Computed values

According to PBEsol, MoFe4Au in #216 (-1% biaxial strain in the (001) plane) (remark: doubtful) has a V/N of 12.1 A^3/atom.
According to PBE0-1/3, Sc2Se3 in #62 has an energy at which optical absorption first reaches 10 per micrometre of 2.951 eV, a reflectivity at 589 nm of 27.40 %, an index of refraction n for 589 nm light of 3.197, a k (589 nm) of 0.001, an index of refraction n for 193 nm light of 2.257 and a k (193 nm) of 2.477.
According to SevenNet-0 (machine-learned potential), BeCu3Te4 in #215 has a V/N of 24.7 A^3/atom.
According to GAM, Sr2CuO2ClBr in #107 has an electronic density of states near the Fermi level (within about 0.2 eV) of 0.138 states/eV per atom.